Calculated properties

- amorphous InGaZnO₄ surface at a coverage of 6.9 OH per nm², surface Zn atom (bonded to 4 O; 3.5 Å below the adsorbate-free surface's top heavy atom; one of 2 alike) beside reacted AlEt3 (split into C4H10Al (on O) and C2H5 (on Ga)), adsorbed at an areal density of 0.86/nm²: r2SCAN ΔSCF on r2SCAN+rVV10 geometries (remark: its lab check passed, but had no case like this; one small patch, and a learned potential made the glass; the surface is metastable, as it has a lower form; its calibration, in a metal, may not carry over; other products may be lower) binding energy E_b of the zinc 2p3/2 level with respect to the vacuum level of the surface without adsorbates (calibrated to one measured line) 1026.08 eV
- hydroxylated wurtzite ZnO(10-10), with 3.0 terminal OH, 3.0 bridging OH and 3.0 H2O per nm², surface Zn atom (bonded to 4 O; 1.6 Å below the surface's top heavy atom; one of 8 alike): PBEsol ΔSCF on r2SCAN+rVV10 geometries (remark: its calibration, in a metal, may not carry over) Zn 2p3/2 binding energy (referenced to the vacuum level, calibrated to one measured line) 1025.88 eV